Simulation summary

BaFe2Si in P63/mmc was studied in DFT (PBEsol), where its formation energy equals -0.1 eV per atom.
Sn3MoS2Se6 in P3m1, No. 156 was studied in r2SCAN-L (remark: doubtful: it includes the strain energy of another functional's geometry), where its formation energy equals -0.4 eV per atom.